Calculated properties

| crystal | case | theory | highest Hirshfeld spin population on one methyl ligand | Hirshfeld spin population on the pyridine ligand |
|---|---|---|---|---|
| gaseous GaMe3(py)⁺ | doublet, cation of: trimethyl(pyridine)gallium | ωB97X-D3(BJ) | 0.78 | 0.01 |